First-principles data

When 4H-SiC (space group P63mc) (started as P63mc (form 1)) is calculated with DFT (PBEsol), the calculated smallest direct gap is 3.234 eV. Experimentally, SiC (3C, F-43m) has a smallest direct gap of 5.8 eV (X5v-X1c critical point transition, assigned with band calculation, reflectivity).